compound, space group, method, distance to the next valence band [eV]
Bi₂Cl₉KRb₂, "P321, No. 150", r2SCAN+rVV10, 0.83
ZnIn2SeS3, P1, r2SCAN+rVV10, 0.05
DyK₂Te₄Tm, "P2/m, No. 10", r2SCAN+rVV10, 0.00
I₈Li₆Zn, "Fm-3m, No. 225", r2SCAN+rVV10, 0.00
BaCdSb, C2/m, r2SCAN+rVV10, 0.55
C₁₂H₈N₄O, "Fdd2, No. 43", r2SCAN+rVV10, 0.00
BiCuPdS₃, "P2₁2₁2₁, No. 19", r²SCAN, 0.00
aurivilliusite (Hg₂IO), -, r2SCAN+rVV10, 0.13
Cs₂HoNdO₄, "P-3m1, No. 164", r²SCAN, 0.00
HfMg₂N₄Sn, "P2/m, No. 10", r²SCAN, 0.01
ClLaS, "P4/nmm, No. 129", r2SCAN+rVV10, 0.00
AuIKRb, "R3m, No. 160", r2SCAN+rVV10, 0.62